Computed values

According to HSE06+D3, a free-standing 2D crystal of GaAlSeS (P3m1) (1 layer) (remark: doubtful) has an E_vac − E_CBM of 3.20 eV. According to HSE06, the (001) surface of Ta3Zn2N (P4132) (5.2 Å film) has an E_vac − E_CBM of 3.76 eV. According to HSE12s, the (001) surface of SiSn (Fmmm) (11.0 Å film, hydrogen-capped) (remark: doubtful: this k-mesh is coarse for a metal) has an E_vac − E_CBM of 3.96 eV. At the r²SCAN level, the (100) Ra₂MgF₆ surface (I4/mmm) (6.1 Å film) shows an E_vac − E_CBM of 1.46 eV.